Computed values

Crystal	Space group	Functional	SrBiVO5–SrSbVO5 mixing energy (P-1 endmembers as reference) [meV/atom]	Reciprocal of the direction-averaged inverse hole effective mass [m₀]
Sr2BiSbV2O10	P1	PBEsol	-2.745	1.920